3C-SiC in F-43m, Al on C's site, charge +3, 2 unpaired electrons, Al relaxed off the site, like an interstitial beside a vacancy, no free-carrier scattering, 1e20 defects/cm³ | PBEsol (partly with r²SCAN force constants) + T-matrix and Boltzmann transport (remark: the same calculation in r2SCAN missed its lab check on dopants that give free carriers; the defect's scattering is probably a little low; leaves out scattering by the defect's spin or reorientation; may not be converged in the phonon mesh; from a small supercell, whose images affect the defect strongly) | phonon thermal conductivity degradation (T = 300 K): 68 % | excess thermal resistivity at room temperature: 4.4 m K/kW